Formula  Case  Theory  Remark  ¹⁷O quadrupole coupling C_Q (eQV_zz/h) [MHz]
a-InGaZnO4  O atom (bonded to 3 In and 1 Ga at 1.95 to 2.31 Å), defect-free, melt-quenched sample 1  HSE06 on r2SCAN geometries  such values missed their lab check; a learned potential made the glass  2.30